Calculated properties

Task: estimate the r2SCAN result for orthorhombic Au3Al2 (space group Pnma).
Answer: shortest Au–Al bond length 2.58 angstrom

Q: What does r2SCAN give for Cu3Ni3Te8 (space group R-3m)?
A: The magnetic moment is 0.1 μB/atom.

Q: What does r²SCAN+rVV10 give for monoclinic TlNpCl5 (space group C2/c)?
A: The energy offset ΔE to the next same-spin valence band is 0.22 eV.

Q: What does HSE06 give for monoclinic Ba2CeZrS6 (space group P2_1/c)?
A: The theoretical E_g (direct) is 2.29 eV and the theoretical E_g (with SOC) is 2.00 eV.